DFT results

1. Ba2HgSbBi(100) surface in Cmc21, #36, slab thickness = 9.8 Å: hybrid DFT (HSE06) ionization energy 3.92 eV
2. CrFeIr2 in Pmm2: DFT (PBEsol) (remark: doubtful: the cells may be in different spin or electronic states, so their differences needn't come from the stated change) DOS within ~0.4 eV of EF 0.929 states/eV per atom